- aqueous conversion of [Ru(C6H6NO6)(H2O)2] (octahedral, doublet, ligand bound by 1 amine N and 3 carboxyl O) to [Ru(C6H7NO6)(OH)(H2O)2] (octahedral, doublet, ligand bound by 1 amine N and 2 carboxyl O, protonated at carboxyl O), balanced by liquid water; ligand, in any protonation state: nitrilotriacetate: r²SCAN-D4/SMD//B3LYP-D4 with no outer waters (remark: not checked against measurements) standard Gibbs energy change at 25 °C 20.2 kJ/mol
- extra K atom in amorphous SiOₓ with x = 1.5, charge q = +1, average of all cells: r²SCAN+rVV10 on r²SCAN geometries (remark: not checked against measurements; the glass is a bond-switching model) barrier to migrate 10 Å from its lowest site 1.34 eV
- a free-standing (111) film of 5 cation layers cut from non-polar orthorhombic (Pbcn) ZrO2, indexed on a 5.0 × 5.6 × 5.2 Å cell, in-plane lattice relaxed, with areas as cut, bare: one-shot HSE06 on r²SCAN+rVV10 orbitals and geometries (remark: not checked against measurements; the Pbcn crystal isn't quite a minimum; the film left that phase as it relaxed, and what it became depends on the search; the k-mesh can miss a band edge) ionisation energy (mean of both faces) 7.91 eV, electron affinity (mean of both faces) 2.24 eV, calculated band gap (counting any surface states) 5.68 eV
- SiH<sub>3</sub>SiH<sub>2</sub>SiH<sub>2</sub>* dissociation to SiH<sub>3</sub>SiH<sub>2</sub>* + SiH<sub>2</sub>* on Si-terminated MoSi<sub>2</sub>(112) (tetragonal phase): harmonic transition-state theory on r²SCAN+rVV10//rev-vdW-DF2 (remark: the same calculation in rev-vdW-DF2 missed its lab check on barriers) log10 of the forward rate constant in s⁻¹ (200 °C) 6.1, log10 of the forward rate constant in s⁻¹ (300 °C) 7.2, log10 of the forward rate constant in s⁻¹ (400 °C) 8.0, log10 of the backward rate constant in s⁻¹ (300 °C, per site at unit coverages) 1.9
- β-silicon nitride (space group P6<sub>3</sub>/m), N<sub>Si</sub>, net magnetization 0 μB (q = -1), 1 μB (q = -2): r2SCAN meta-GGA (remark: such barriers missed their lab check, and real ones can be far lower) classical capture barrier from the configuration-coordinate curves (electron capture at charge -1) 1.23 eV, Marcus capture barrier (electron capture at charge -1) 0.71 eV, classical capture barrier from the configuration-coordinate curves (hole capture at charge -2) 0.82 eV, Marcus capture barrier (hole capture at charge -2) 0.56 eV
- a-InGaZnO<sub>4</sub> (cooling rate 270 K/ps), Zn atom (bonded to 4 O; to 5 O without the defect; 3.23 Å from the defect) at an O vacancy holding one H (charge +1; as H on metal; the missing O was bonded to 1 In, 1 Ga and 2 Zn; nearest metals Ga at 1.9 Å, Zn at 2.0 Å, In at 2.1 Å, Zn at 2.6 Å and Ga at 3.5 Å): r2SCAN meta-GGA (remark: such values missed their lab check; a learned potential made the glass) quadrupole coupling C_Q of ⁶⁷Zn 25.3 MHz, field-gradient asymmetry η 0.19
- amorphous SiO<sub>2</sub> with a methylated surface, used as a model of SiOCH, having 2.8 Si-CH<sub>3</sub> and 1.4 OH per square nanometer, reaction O-[C4H12NSi]* + Ru(EtCp)(dmpd) → O-Ru(EtCp)* + [C4H12NSi]dmpd (Ru(EtCp)(dmpd) = (2,4-dimethylpentadienyl)(ethylcyclopentadienyl)ruthenium) at a full inhibitor layer of bis(dimethylamino)dimethylsilane (bound by SiMe2(NMe2)2 + H* → SiC4H12N* + C2H7N; 0.7 per nm²), 1.45 nm² periodic slab model: HSE06-D3(BJ)//r²SCAN+rVV10 (remark: not checked against measurements; a higher saddle may lie on the way; one patch of a glass that a learned potential made; the slab may have a lower form) transition-state energy (relative to the separated reactants) 2.66 eV, activation barrier (from the adsorbed state) 3.49 eV
- Au (space group Fm-3m), cleavage through a sheet of In on Au sites in the (111) plane, 3.39 In per nm² or 1 per 4 primitive cells of the plane, neutral cell, cut between atomic planes 2.38 Å apart, with In on the relaxed surface after cleaving: r2SCAN meta-GGA Bader charge of In 0.77 e, shortest In-Au distance 2.926 Å, height of In above the outermost host atom 0.23 Å
- hexagonal tungsten carbide (space group P-6m2), solute Co atoms, chemical potentials bounded by the elemental phases or spontaneous vacancy formation, competing compounds not considered: optB86b-vdW on r²SCAN geometries (remark: the same calculation in r2SCAN missed its lab check) equilibrium activation energy of diffusion by W vacancies, from its most stable site (W-rich) 9.69 eV, equilibrium activation energy of diffusion by C vacancies, from its most stable site (W-rich) 6.82 eV, equilibrium activation energy of diffusion by W vacancies, from its most stable site (C-rich) 9.20 eV, equilibrium activation energy of diffusion by C vacancies, from its most stable site (C-rich) 8.29 eV
- dissociative attachment of a free electron to Sb(CF<sub>3</sub>)Cl<sub>2</sub> (gas phase, products Sb(CF<sub>3</sub>)Cl⁻ and Cl): ωB97M-V//ωB97X-D3(BJ) (remark: not checked against measurements) thermochemical threshold energy at 0 K 1.15 eV
- free-standing (01-11) film of 6 cation layers cut from hexagonal (P-3m1) La2O3, indexed on a 3.9 × 3.9 × 6.1 Å cell, 2×1 cell, with 3 × (O replaced by NH) on each face per 55 Å² cell: r²SCAN+rVV10 (remark: the same calculation in HSE06 missed its lab check; sensitive to the arrangement of H; the k-mesh can miss a band edge) ionisation energy (from the bulk band edge, mean of both faces) 5.19 eV
- amorphous In-Ga-Zn-O (In:Ga:Zn = 1:1:2), O atom (bonded to 1 Ga and 2 Zn; 3.34 Å from the defect) at an O vacancy holding two H (charge +2; as one H on metal and a hydroxyl; the missing O was bonded to 2 In and 2 Zn; nearest metals Zn at 1.8 Å, In at 2.1 Å, In at 2.4 Å, Zn at 3.0 Å and Ga at 3.4 Å): r2SCAN meta-GGA (remark: not checked against measurements; a learned potential made the glass; without the cell's charged background, about 0.2 eV higher per unit of positive charge; with the core hole its sign may differ) initial-state O 1s binding-energy shift (relative to its element's mean in the defect-free film) -0.09 eV, initial-state O 1s binding-energy shift (relative to the same atom without the defect) 0.20 eV
- amorphous HfO<sub>2</sub> film surface with an areal OH density of 6.7/nm², reaction O-H* + Ru(tmm)(CO)3 → O-Ru(CO)3(tmm·H)* (Ru(tmm)(CO)3 = tricarbonyl(trimethylenemethane)ruthenium) at a full inhibitor layer of trimethoxy(propyl)silane (bound by Si(nPr)(OMe)3 + H* → SiC5H13O2* + CH4O; 2.5 per nm²), less one molecule per cell,, 10 Pa gas pressure, 1.19 nm² cell: transition-state theory on ωB97M-V//r²SCAN+rVV10 (remark: not checked against measurements; one patch of a glass that a learned potential made; other bonds change too; with estimated vibrations) log10 of the reverse rate constant in s⁻¹ (250 °C) -3.5
- amorphous GaZnO_x (Ga/Zn = 5/1), O atom (bonded to 2 Ga and 1 Zn; 3.93 Å from the defect) at an O vacancy (charge 0; the missing O was bonded to 3 Ga; nearest metals Ga at 1.6 Å, Ga at 1.6 Å, Ga at 2.3 Å, Ga at 3.3 Å and Ga at 3.7 Å): LAK on r²SCAN geometries (remark: such values missed their lab check; a learned potential made the glass; the sign means little, as η is near 1) quadrupole coupling C_Q of ¹⁷O -5.15 MHz
- cubic nickel monoaluminide (space group Pm-3m), under uniaxial tension along [100], all other stress components relaxed: r2SCAN meta-GGA lowest phonon frequency (over a small supercell's wavevectors without the translations, negative if imaginary, at 35% tensile strain) 2.14 THz, lowest phonon frequency (over a small supercell's wavevectors without the translations, negative if imaginary, at 37.5% tensile strain) 1.38 THz
- clean Mo(110) surface, full inhibitor layer of bis(dimethylamino)dimethylsilane (bound by SiMe2(NMe2)2 → SiC6H17N2* + ½ H2), 1.54 nm² slab cell, inhibitor loading 2.0 molecules/nm²: r²SCAN+rVV10 (remark: the full layer is bonded otherwise than a lone molecule) work function 2.40 eV
- Mg in place of one Ir atom 4.4 Å below the Al/Ir-terminated IrAl(110) surface: rev-vdW-DF2 height of Mg above the clean surface's top atoms -4.34 Å, displacement of Mg from the lattice site 0.09 Å, distance from Mg to the nearest Al 2.68 Å, distance from Mg to the nearest Ir 2.90 Å, Bader charge of Mg 1.51 e, largest displacement of a host atom 0.13 Å
- aluminum-doped ZrO<sub>2</sub> in the polar Pca2_1 phase, Al on 6.25% of cation sites with compensating V_O on 1.56% of O sites, (001) film, +1% biaxial strain, one Zr<sub>30</sub>Al<sub>2</sub>O<sub>63</sub> SQS: HSE06 on r²SCAN+rVV10 geometries (remark: not checked against measurements) calculated band gap (counting any defect levels) 5.10 eV
- SnO2 (P42/mnm) with Ce on 4.17% of the Sn sites (1.1×10²¹ cm⁻³), periodic array of neutral dopants, at the undoped r2SCAN lattice, no spin-orbit coupling: r2SCAN meta-GGA (remark: not checked against measurements) number of free carriers per dopant in the host's bands 0.00
- gas-phase reaction ScCp2Cl → ScCp2 + Cl: PBE0-D3(BJ) (remark: not checked against measurements) bond dissociation enthalpy at 298 K 480.7 kJ/mol, reaction entropy at 298 K and 1 bar 143 J/(mol K)
- PH<sub>3</sub> on Cl-terminated Si<sub>0.5</sub>Ge<sub>0.5</sub>(100)-(2×1), with one Cl per dimer atom, undissociated, 0.82 molecules/nm²: ωB97M-V//r²SCAN+rVV10 (remark: not checked against measurements; one random arrangement of the alloy) adsorption energy (negative if bound) -0.17 eV
- RhH(CO)<sub>3</sub> on Rh(111): rev-vdW-DF2 (remark: this method missed its lab check) formation energy (against Rh(s), CH4(g), H2O(g) and H2(g)) 3.21 eV
- amorphous InZnO_x (In/Zn = 1/5), Zn atom (neighbours O at 1.93, 1.96 and 2.00 Å; H at 1.72 Å; nearest metal Zn at 2.65 Å; 1.72 Å from the defect) at interstitial H (charge -1; as H on metal; nearest metals Zn at 1.7 Å, Zn at 1.9 Å, Zn at 2.3 Å, Zn at 2.6 Å and Zn at 3.1 Å): LAK ΔSCF on r²SCAN geometries (remark: not checked against measurements; a learned potential made the glass; usually not the lowest form at this charge; without the cell's charged background, about 0.2 eV higher per unit of positive charge) core-level Zn 2p binding-energy shift (relative to its element's mean in the defect-free film) 0.24 eV
- aqueous cleavage of the Si-F bond of Si(OH)3-F by water (helped by F⁻), 3 extra explicit H2O, [etchant] = 1 M, associative pathway: DLPNO-CCSD(T)/CBS//B3LYP-D4 plus ωB97M-V/SMD solvation (remark: this method missed its lab check; the change with temperature is unreliable) log10 of the Eyring rate per bond in s⁻¹ (80 °C, 1 mol/L of etchant) 1.2